Simulation summary

Crystal; System; Functional; Remark; Energy of reaction (final minus initial state) [eV]
arsenic dangling bond backed by two Ga atoms and one As atom, near an Al2O3/GaAs(001) (As-terminated) interface; 1.6 Å into the GaAs from interface 2, the lower As-terminated (001) face of GaAs against Al2O3, total charge +1, reaction: As-H + H in a bond of the channel → bare As + H2; r2SCAN; "one path at one site in one model; the bonds that change differ from those named; an end point may not be fully relaxed; the path dips below its end; not checked against measurements"; 1.31
Si dangling bond back-bonded to three Si atoms near the Al2O3/Si(001) interface; 0.9 Å into the Si from interface 1, the upper (001) face of Si against Al2O3, total charge 0, reaction: Si-H + NH3 → Si-NH2 + H2; HISS; "one path at one site in one model; an end point may not be fully relaxed; the path dips below its start; not checked against measurements"; -0.64
Ge dangling bond back-bonded to three Ge atoms near the Al2O3/Ge(001) interface; 0.7 Å into the Ge from interface 1, the upper (001) face of Ge against Al2O3, total charge 0, reaction: Ge-H + H′2 → Ge-H′ + HH′; HISS; "one path at one site in one model; an end point may not be fully relaxed; the path dips below its start; not checked against measurements"; 0.00
O vacancy near the interface of SiO2 on Si0.5Ge0.5(001) strained to Si; 2.0 Å into the amorphous SiO2 from interface 1, total charge +1, reaction: among the atoms of Si-H-Si, a step that breaks Si-H and forms Si-Si and O-H; HSE06; "one path at one site in one model; the products have a lower arrangement; not checked against measurements"; 0.96
oxygen vacancy (V_O) in the vicinity of the SiO2/GaN(1-100) interface; 0.7 Å into the amorphous SiO2 from interface 1, total charge 0, reaction: the O vacancy + H2 → 2 H on its cations; HSE06; "one path at one site in one model; an end point may not be fully relaxed; the path dips below its start; the end differs between HSE06 and r2SCAN; not checked against measurements"; 0.66
V_O near the a-Y2O3/a-SiO2 interface; 1.3 Å into the amorphous Y2O3 from interface 1, total charge 0, reaction: among the atoms of the O vacancy + H2, a step that breaks Y-O, Y-H, Y-O and Y-H and forms Y-H, Y-O, Y-H and Y-H; RPBE; "one path at one site in one model; an end point may not be fully relaxed; the path dips below its end; not checked against measurements"; -0.09
O vacancy near the SiO2 interface on the polar faces of 4H-SiC (model 3); 0.6 Å into the amorphous SiO2 from interface 2, the C face, (000-1), of 4H-SiC against SiO2, total charge +1, reaction: among the atoms of Si-H-C, a step that breaks C-H and Si-H and forms C-Si and O-H; r2SCAN; "one path at one site in one model; the reactants have a lower arrangement; the products have a lower arrangement; not checked against measurements"; -0.37
near-interface Ga-O bond (regular, non-defective) in the Al2O3/GaN(0001) stack; 0.1 Å into the amorphous Al2O3 from interface 1, the Ga face, (0001), of GaN against Al2O3, total charge 0, reaction: Ga-O + H2O → Ga-OH + H-O; HSE06; "one path at one site in one model; an end point may not be fully relaxed; the path dips below its start; not checked against measurements"; -0.07
a regular Si-O bond near the interface of amorphous La2O3 on amorphous SiO2; 2.7 Å into the amorphous SiO2 from interface 1, total charge 0, reaction: among the atoms of Si-O + HF, a step that breaks La-F, La-O, La-O, La-O, La-F, O-Si and O-H and forms La-O, La-O, La-O, La-O, La-H, O-H and Si-F; RPBE; "one path at one site in one model; may include a change elsewhere in the stack; not checked against measurements"; 0.37
regular Si-Ge bond near the interface of SiO2 on Ge(001); 0.2 Å into the amorphous SiO2 from interface 2, total charge 0, reaction: Si-Ge + HF → Si-F + H-Ge; HISS; "one path at one site in one model; an end point may not be fully relaxed; the path dips below its start; not checked against measurements"; -0.38
interfacial Si dangling bond (O₂Si back-bonds) at the Si(110)/SiO2 interface; 1.4 Å into the amorphous SiO2 from interface 1, total charge 0, reaction: Si-F + H2O → Si-OH + HF; HSE06; "one path at one site in one model; the products have a lower arrangement; not checked against measurements"; 1.10
O vacancy near the a-SiO2/monolayer-MoS2 interface; 4.5 Å into the amorphous SiO2 from interface 1, total charge 0, reaction: Si-Si + H2O → Si-OH + H-Si; HSE06+D3(BJ); "one path at one site in one model; may include a change elsewhere in the stack; the reactants have a lower arrangement; the products have a lower arrangement; not checked against measurements"; -0.53
an O vacancy near the interface of amorphous HfO2 on amorphous SiO2 (model 2); 0.3 Å into the amorphous HfO2 from interface 1, total charge 0, reaction: the O vacancy + H2 → 2 H on its cations; r²SCAN+rVV10; "one path at one site in one model; the H2 is bound to the site; may include a change elsewhere in the stack; the start was held apart, and is no minimum; not checked against measurements"; -1.30
Si DB with Si_2O backbonding near the HfSiO4/Si(001) interface; 0.7 Å into the Si from interface 1, the upper (001) face of Si against HfSiO4, total charge 0, reaction: among the atoms of Si• + HCl, a step that breaks O-Hf and O-H and forms Si-H and Si-Cl; LC-ωPBE; "one path at one site in one model; the start was held apart, and is no minimum; not checked against measurements"; -0.82